compound  space group  functional  remark  enthalpy of mixing ΔH_mix from the R-3c end members PrNiO3 and PrAlO3 [meV atom⁻¹]
Pr2AlNiO6  R-3  PET-OMat-S (machine-learned potential)  doubtful: the cell and its end members may not have kept one structure  34.63